Within HISS, a C dangling bond (backed by three Si) with P in place of the C near the interface of SiO2 on the polar faces of 4H-SiC (0.9 Å into the 4H-SiC from interface 2, the C face, (000-1), of 4H-SiC against SiO2) (remark: one site in one model; shallow levels aren't counted) is found to have a thermodynamically stable charge state over the entire 4H-SiC band gap of 0.00 e.